compound	symmetry	case	functional	calculated band gap [eV]	lab value
PtRbF6	#166	-	HSE12	0.00	-
ordered Hf0.5Ti0.5S2	#31	-	DFT (PBEsol)	0.16	-
Ba2TiS2Te2	I4/mmm	-	hybrid DFT (HSE06)	0.00	-
1T-PtSe2	-	-	r2SCAN+rVV10	0.00	PtSe2 (1T, P-3m1): band gap = 0.62 eV (film, bilayer, scanning tunneling spectroscopy)
GaCdAsTe	#160	-	DFT (PBEsol)	0.00	-
Ge5C	#164	-	r2SCAN+rVV10	0.00	-
Pt2Ge	#194	-	HSE12+SOC	0.00	-
AgIrCu2	#47	on the lattice of Ru2IrAg	optB88-vdW	0.00	-
Cu2BeGeTe4	#121	-	DFT (LDA)	0.00	-
ordered Sc0.5Al0.5N	#166	at 5 GPa	vdW-DF-cx	0.73	-
TiNbAu	P4/nmm	+2.4% uniaxial strain along [100]	DFT (PBEsol)	0.00	-
ordered Zn0.5Hg0.5S	#31	+1.5% biaxial strain in the (001) plane	LDA (VWN)	0.32	-